First-principles data

- SiCl3F* → SiCl3* + F* on the Si-terminated TaSi2(10-12) surface: optB88-vdW//rev-vdW-DF2 (remark: the same calculation in rev-vdW-DF2 missed its lab check; the saddle is mainly another motion than the bond's breaking) activation barrier relative to the adsorbed reactant 0.66 eV, transition-state energy relative to the gas-phase reactant 0.16 eV
- bare β-Si3N4 (0001) surface, C atom (bonded to 3 H and Si; one of 3 alike) of intact adsorbed SiMe3Cl, at a coverage of 0.67/nm²: HSE06 ΔSCF on r2SCAN+rVV10 geometries (remark: not checked against measurements; the surface is metastable, as it has a lower form; at best metastable, as a reacted form is lower) C 1s CLS (ref.: C bonded to 3 H and 1 Si in gas-phase TMSCl) 0.45 eV
- an isolated pair of neutral Ga and Pt atoms, lowest electronic state found, relative to the separate atoms: scalar-relativistic r2SCAN (remark: not checked against measurements) two-body interaction energy at 0.35 Å separation 8368.6 eV, two-body interaction energy at 0.4 Å separation 5708.5 eV, two-body interaction energy at 0.45 Å separation 4025.1 eV, two-body interaction energy at 0.5 Å separation 2890.1 eV, two-body interaction energy at 0.6 Å separation 1512.7 eV, two-body interaction energy at 0.7 Å separation 833.0 eV
- low-density amorphous structure of InGaZnO4 at 5.53 grams per cubic centimetre, Ga atom (bonded to 4 O; 3.70 Å from the defect) at interstitial H (charge +1; as a hydroxyl; nearest metals Zn at 2.4 Å, Zn at 2.4 Å, Zn at 2.4 Å, Ga at 2.4 Å and In at 2.7 Å): r2SCAN meta-GGA (remark: such values missed their lab check; a learned potential made the glass) C_Q(⁷¹Ga) 24.6 MHz, electric field gradient asymmetry parameter 0.27
- amorphous HfO2 with 6.7 OH/nm², reaction SiMe2(tBu)(NMe2) → SiMe2(tBu)* + NMe2* (with further changes of bonds; SiMe2(tBu)(NMe2) = (tert-butyl)(dimethylamino)dimethylsilane), supercell area 1.19 nm², p_gas = 10 Pa: transition-state theory on ωB97M-V//r2SCAN+rVV10 (remark: r2SCAN+rVV10 missed its lab check on sticking probabilities; a lower path may exist; one patch of a glass that a learned potential made; with estimated vibrations) log10 of the rate constant from the adsorbed state in s⁻¹ at 250 °C -9.9
- diamond cubic elemental silicon, complex of aluminum at a substitutional site and the cobalt interstitial, charge 0, spin 1, about C3v symmetry, nucleus: Si with 3 Si at 2.35 Å, 1 Al at 2.47 Å and 1 Co at 2.70 Å, 2.7 Å from the atom with the most spin, mean of 3 alike: DD-PBE0 on HSE06 geometries (remark: the isotropic part lacks core polarization) isotropic HFCC of ²⁹Si -18.7 MHz, anisotropic HF interaction constant b for ²⁹Si (defined by A∥ = a + 2b) -1.84 MHz
- CoCp(CO)2 adsorbed on bare Rh(111), adsorbed as the whole molecule, 1.01 per square nanometre: r2SCAN+rVV10 (remark: at best metastable, as a reacted form is lower in r2SCAN+rVV10) shortest Co(adsorbate)-Rh(surface) bond length 2.63 angstrom, shortest C(adsorbate)-Rh(surface) bond length 1.91 angstrom, largest change in Co-C bond length on adsorption 0.242 angstrom, largest change in C-O bond length on adsorption 0.029 angstrom, maximum change in C–C bond length upon adsorption -0.014 angstrom
- pristine α-Al2O3(0001), F atom (bonded to C; one of 3 alike) of intact adsorbed CF4, at a coverage of 0.73/nm²: r2SCAN ΔSCF on r2SCAN+rVV10 geometries (remark: its lab check passed, but had no case like this) binding energy E_b of the fluorine 1s level with respect to the vacuum level of the surface without adsorbates (calibrated to one measured line) 695.33 eV
- gas-phase dissociative ionization e⁻ + MoCl5(SMe2) → MoCl5⁺ + Me2S + 2 e⁻: r2SCAN-D4//ωB97X-D3(BJ) (remark: not checked against measurements) 0 K thermochemical threshold energy 9.74 eV
- Sc-doped wurtzite GaN with Sc on 33.3% of cation sites, (0001) monodomain film, in-plane biaxial strain -1%, a single quasi-random Ga32Sc16N48 configuration: DFT-LDA (remark: the same calculation in r2SCAN+rVV10 missed its lab check) d33,f along the film normal 5.68 pm/V
- gas-phase dissociation HfF4(AsH3)⁺ (in loosely held pieces) → HfF3(AsH3)⁺ + F: ωB97M-V//ωB97X-D3(BJ) (remark: not checked against measurements) 0 K dissociation energy 3.47 eV
- scission of surface-bound CCCCC into surface-bound CCC and C2 on the Al/Rh termination of RhAl(110): harmonic transition-state theory on rev-vdW-DF2 (remark: this method missed its lab check on barriers) log₁₀ of the forward rate constant k_f (s⁻¹) at 200 °C -5.8, log₁₀ of the forward rate constant k_f (s⁻¹) at 300 °C -2.6, log₁₀ of the forward rate constant k_f (s⁻¹) at 400 °C -0.4, log10 of the reverse rate coefficient in s⁻¹ per surface site at 300 °C, for unit coverages of the reacting species 1.5
- clean Si(001)-2×1, calculated in a cell of four dimers, neutral C atom on Si's site, cell area 1.18 nm²: HSE06-D3(BJ)//r2SCAN+rVV10 (remark: r2SCAN+rVV10 missed its lab check) segregation energy from the ninth atomic layer to the top atomic layer (negative if favourable) -0.76 eV, segregation energy from the ninth atomic layer to the third atomic layer (between the dimer rows) (negative if favourable) 0.51 eV, segregation energy from the ninth atomic layer to the third atomic layer (under a dimer row) (negative if favourable) -0.59 eV, segregation energy from the ninth atomic layer to the fourth atomic layer (between the dimer rows) (negative if favourable) 0.42 eV, segregation energy from the ninth atomic layer to the fourth atomic layer (under a dimer row) (negative if favourable) -0.66 eV, segregation energy from the ninth atomic layer to the sixth atomic layer (negative if favourable) -0.05 eV
- polar orthorhombic (Pca21) ZrO2 with Y on 12.5% of the cation sites and compensating vacancies on 3.12% of the O sites, with the dopants filling adjacent cation planes in turn, normal to the polar phase's b axis, stress-free, Zr28Y4O62 cell, uniform polarization reversal through the tetragonal structure: r2SCAN+rVV10 (remark: the polar phase is strongly distorted; includes an atom's hop to another site) average volume per cation in the transition-state structure 34.29 Å^3, calculated band gap (at the transition state) 4.3 eV
- BN (boron nitride) [F-43m], antimony on the boron site, charge state +1, 1 unpaired electron, free-carrier scattering neglected, defect concentration 1 × 10²⁰ cm⁻³: PBEsol (partly with r2SCAN force constants) + T-matrix and Boltzmann transport (remark: the same calculation in r2SCAN missed its lab check on dopants that give free carriers; the defect's scattering is probably a little low; leaves out scattering by the defect's spin or reorientation; from a small supercell, whose images affect the defect strongly) lattice thermal conductivity (T = 300 K, boundary mean free path Λ_b = 20 nm) 54.5 W m⁻¹ K⁻¹, lattice thermal conductivity (T = 300 K, boundary mean free path Λ_b = 100 nm) 123 W m⁻¹ K⁻¹, lattice thermal conductivity (T = 300 K, boundary mean free path Λ_b = 1000 nm) 191 W m⁻¹ K⁻¹
- Pb2ZrTiO6 (lead zirconate titanate 50/50) [R3m], arsenic interstitial: HSE06 hybrid DFT (remark: a lower state may be missing; the guest may have taken a host atom's site; the host's gap is unsure; this method missed its lab check) ε(+/3-) − E_v 2.66 eV, E_c − ε(+/3-) 1.27 eV
- dissociative attachment process e + MnO2F → O⁻ + MnOF in the gas phase: B2GP-PLYP-D3(BJ)//ωB97X-D3(BJ) (remark: not checked against measurements; a ground state's spin is unsure; spin-contaminated) 0 K thermochemical threshold energy 2.61 eV
- clean W(110), band of the in-plane vibration of H bonded to three W (the lower in wavenumber of 2 such; 2 modes per cell) at the reacting site after the step H2 → H* + H* (H2 dissociates at a bond to H), 1.1 nm² surface cell: r2SCAN+rVV10 (remark: not checked against measurements; the product may have lower forms) infrared intensity I_⊥ (per cell, field perpendicular to the surface plane) 0.0 km/mol
- free-standing (110) film of 5 cation layers cut from zinc blende (F-43m) AlN, orientation given in the axes of a 4.4 × 4.4 × 4.4 Å cell, both faces clean: LDA on r2SCAN+rVV10 geometries (remark: not checked against measurements) surface energy per unit area (mean of both faces) 2.6 J/m2, total energy with respect to the bulk wurtzite structure (space group P63mc) 919.2 meV per cation, energy of the crystal that it was cut from relative to the bulk wurtzite (P63mc) phase 45.3 meV per cation, unsigned vacuum potential jump ΔV_vac between opposite faces 0.00 eV
- one iodine atom incorporated on the silicon sublattice of ScSi at 2.1 Å below the scandium-terminated (010) face, axes c < a < b: r2SCAN+rVV10 on rescaled rev-vdW-DF2 geometries (remark: the same calculation in rev-vdW-DF2 missed its lab check on pure metals) energy to replace one silicon atom with iodine, referred to gaseous HI less half a molecule of H2 and to solid silicon 1.77 eV, energy change on moving the impurity to this site from an equivalent site 5.4 Å below the surface -0.44 eV
- single Au atom on unsupported 1H-phase WS2 monolayer with one substitutional O at an upper-face S site, in its adsorbed configuration, reached from the upper face: r2SCAN+rVV10 (remark: this method missed its lab check) height above the mid-plane of the sheet 3.43 angstrom
- scission of surface-bound H2 to 2 surface-bound H atoms on the Al/Sc termination of Al3Sc(111): r2SCAN+rVV10//rev-vdW-DF2 (remark: not checked against measurements) reaction energy relative to isolated adsorbed species, without coadsorbate interactions -0.71 eV
- gaseous SiCl3(OSiMe3)⁺, doublet, cation of: trichloro(trimethylsiloxy)silane: ωB97X-D3(BJ) Hirshfeld spin population on the trimethylsiloxo ligand 0.99
- dissociative ionization of gaseous OsO2Cl into OsOCl + O⁺ + 2 e⁻ by electron impact: B2GP-PLYP-D3(BJ)//ωB97X-D3(BJ) (remark: not checked against measurements; includes a large, rough spin-orbit shift) 0 K thermochemical threshold energy 19.81 eV
- gas-phase dissociation SeH(OMe) → Se(OMe) + H: r2SCAN-D4//ωB97X-D3(BJ) (remark: not checked against measurements) bond dissociation energy D_0 2.88 eV
- the fifth intermediate in the aqueous cleavage of the Si-N bond of Si(NHSiH3)(NH2)2-NHSiH3 (a cluster model of silicon nitride) by water (helped by H3PO4), 3 further explicit waters, etchant at 1 mol/L, associative path; at this point: adduct: B3LYP-D4/C-PCM Si(central)–N(leaving) bond length 2.012 angstrom, Si–O distance to the incoming group 1.650 angstrom, ∠(new ligand–central atom–leaving group) 91 degrees
- additional aluminum atom in the amorphous Ta3N5 matrix, E_F = E_CBM − E_g/2: DD-PBE0 on r2SCAN geometries (remark: not checked against measurements; a learned potential made the glass) equilibrium charge state 3 e
- an extra Mo atom in amorphous SiBCN with 8% H, charge 0, mean over cells' lowest sites: r2SCAN meta-GGA (remark: not checked against measurements; the glass is a bond-switching model; the guest binds to a flaw of the glass in some cells; the glass settled further in some cells) solution energy referenced to bulk Mo 0.45 eV, formation energy with μ_Mo set to the energy of an isolated Mo atom -5.16 eV
- CH3CCH* → CH3CC* + H* on the Si-terminated tetragonal MoSi2(112) surface: harmonic transition-state theory on RPBE//rev-vdW-DF2 (remark: the surface itself rearranges) log10 of the reverse rate coefficient in s⁻¹ per surface site at 300 °C, for unit coverages of the reacting species 2.7
- amorphous indium zinc oxide with an atomic In:Zn ratio of 1:1, O atom (bonded to 1 In and 3 Zn; 3.24 Å from the defect) at an O vacancy (charge 0; the missing O was bonded to 1 In and 3 Zn; nearest metals In at 1.7 Å, Zn at 1.7 Å, Zn at 1.7 Å, Zn at 2.6 Å and Zn at 3.3 Å): LAK on r2SCAN geometries (remark: such values missed their lab check; a learned potential made the glass) C_Q (e²qQ/h) of ¹⁷O 1.51 MHz
- α-cristobalite SiO2(101) slab bearing 4.9 chlorine atoms per square nanometer, recoil ejection of O from the surface, PKA: O with 2 O–Si bonds to the surface, depth from topmost atom: 1.87 Å, direction: outward normal, cell: 1.63 nm², temperature: 0 K: RPBE on r2SCAN geometries (remark: not checked against measurements) vertical dissociation energy for removing a neutral oxygen atom at fixed geometry 8.63 eV
- RhAl(001)/KNbO3(001)/RhAl(001) capacitor (P4mm film, Rh-terminated electrodes) under short-circuit boundary conditions, abrupt interfaces, CsCl-type RhAl strained to match a single-domain, NbO2-terminated film of 17 cation planes: PBEsol with a finer k-mesh on r2SCAN+rVV10 geometries (remark: the same calculation in HSE06 missed its lab check; the electrode is strained by up to 5.6%; sensitive to the k-mesh; carriers spilled into the film in r2SCAN+rVV10, so barriers and fields reflect a pinned band edge, not the interface) n-type SBH (polarization away from the interface) 0.02 eV, electron Schottky barrier height with polarization pointing toward the interface -0.40 eV, Schottky barrier for holes Φ_Bp (P away from the contact) 1.53 eV, hole barrier Φ_h at the interface with positive bound polarization charge 1.95 eV